First-principles data

DFT-PBE predicts that RhPd (P4/mmm, no. 123) has a lowest optical phonon at the zone centre (negative if imaginary) of 167.1 cm⁻¹.

DFT-PBEsol predicts that ordered ZnGe0.5Si0.5N2 (Pc, no. 7) ((010) biaxial strain, ε = +1.5%) has an energy relative to the unstrained cell of 5.762 meV/atom and a mean in-plane stress, positive in tension of 5.758 GPa.